DFT results

gaseous HfBr(NMe2), name: bromo(dimethylamido)hafnium | PBE0-D3(BJ)//ωB97X-D3(BJ) (remark: the spin-orbit correction may lower a closed shell slightly too much) | E(triplet) − E(singlet): 0.37 eV
Pt_6 on clean Ti-terminated TiN(111), lowest flat-lying form | DFT-PBEsol (remark: the slab's magnetism may be an artefact) | minimum Pt-Pt interatomic distance in the cluster: 2.79 Å | shortest interatomic distance to Ti in the surface: 2.47 Å | qB(cluster): -5.20 e | total Hirshfeld spin moment of the cluster: 0.0 μ_B | metal–support adhesion energy of the whole cluster, with the free cluster held in its adsorbed shape (positive if bound): 27.09 eV
amorphous InGaZnO4 (cooled at 3 K/ps), In atom (bonded to 6 O; 3.98 Å from the defect) at an O vacancy (charge +2; the missing O was bonded to 1 In, 2 Ga and 1 Zn; nearest metals In at 2.2 Å, Zn at 2.4 Å, Ga at 2.5 Å, Ga at 2.8 Å and In at 3.1 Å) | DFT-r2SCAN (remark: not checked against measurements; a learned potential made the glass; without the cell's charged background, about 0.2 eV higher per unit of positive charge; with the core hole its sign may differ) | In 1s XPS binding energy shift (initial-state approximation) referenced to the mean of all In sites in the defect-free film: -0.41 eV | ΔEB(In 1s, initial state) with respect to the same site in the defect-free cell: 0.09 eV
a C vacancy near the interface of SiO2 on 4H-SiC(1-100), 5.6 Å into the 4H-SiC from interface 1, at a site bonded to 4 Si | DFT-HSE06 (remark: one site in one model) | total spin magnetisation in charge state +2: 0.00 μ_B | shortest distance between Si atoms on opposite sides of the vacancy, charge state +2: 3.15 Å
inward diffusion of N at the Si-terminated TaSi2(10-12) surface, 1.0 N atoms/nm², from its most stable site up to 2.15 Å deep to that 2.15 to 4.3 Å deep | r2SCAN+rVV10 on rescaled rev-vdW-DF2 geometries (remark: not checked against measurements; the saddle leads to a state with a displaced host atom) | overall energy barrier without zero-point correction: 1.39 eV
rearranged form of bare β-Si3N4(0001), after replacing 2 N by 3 O at 5.3 places per nm², 1.50 nm² cell | r2SCAN+rVV10 (remark: a rebuilt layer, which a real surface needn't reach; from a provisional projection; the slab may be too thin) | ⟨ICOHP⟩ of intact Si–N back bonds, before modification, surface Si sites taking up 1 added O: -7.98 eV | average Si-N back-bond ICOHP after surface modification (unbroken bonds, surface Si with 1 added O): -8.22 eV
zincblende Ge0.5Si0.5, Ga substituting for Ge (GaGe), in the growth that favours it most, with chemical potentials relative to the elements of 0 eV for Ga and 0 eV for Ge | r2SCAN with HSE06 band edges (remark: not checked against measurements) | formation energy in the -1 charge state with the Fermi level at the valence band maximum: 0.76 eV | formation energy (EF = Eg/2): 0.21 eV
Si substituting for Ti at the asymmetric 82° grain boundary (-1 3 -2)/(-1 0 1) in C54 TiSi2, lowest arrangement found, 2.48 antisite atoms per nm², with a the shortest axis and c the longest | r2SCAN + Landauer transport (remark: this method missed its lab check on pure metals' clean boundaries; includes any change in the boundary's own structure) | ΔRA relative to the clean boundary: 0.22 fΩ m²